Calculated properties

| Crystal | Symmetry | Theory | Remark | Energy of mixing from WMo and AlMo in the P2/m structure [meV/atom] |
|---|---|---|---|---|
| ordered AlW$_{0.5}$Mo$_{1.5}$ | No. 10 | DFT (PBE) | doubtful: it includes the strain energy of another functional's geometry | 15.31 |